| Compound | Space group | Theory | Hole mass (harmonic mean over directions) [m_e] |
|---|---|---|---|
| tetragonal Rb2ZnO2 | I4/mmm, tetragonal | EV93 | 2.560 |